{"compound": "HfZr4CN4", "space_group": "R3m", "system": "+0.5% uniaxial strain along [1-100]", "method": "r²SCAN", "mean atomic volume [Å³/atom]": 12.2}